Calculated properties

HSE06-D3(BJ)//r2SCAN+rVV10 with a ωB97M-V cluster correction run on Si(111) covered by 1 ML F (one per top Si atom), etch step (*Si)3Si• + SF6(g) → (*Si)3SiF + SF5(g) (the dangling bond taking F from SF6), 1.15 nm² supercell (remark: not checked against measurements) finished: E_ads before reaction (negative = bound) = -0.17 eV, ΔEr from isolated reactants to desorbed products = -1.28 eV, reaction energy from the separated reactants to the adsorbed products, before desorption = -1.44 eV, E_des(product) = 0.17 eV
ωB97M-V//r2SCAN+rVV10 run on α-cristobalite SiO2(101) with 4.9 single silanols per nm², etch step (*O)2SiF2 + HCl(g) → (*O)SiClF2 + *OH (HCl breaking the Si-O back bond; once the site has reacted with 1 HF), 1.63 nm² cell (remark: not checked against measurements) finished: E_ads before reaction (negative = bound) = -0.44 eV, reaction energy from the separated reactants to the product = 0.22 eV, lowest reaction energy found among the sites, separated reactants to product = 0.08 eV